Calculations on the (0001) surface plane of BaAu3Bi3 (P63/m) (12.0 Å thick film) with PET-MAD-S 1.6 (machine-learned potential) yield an E_surf of 0.44 J/m2.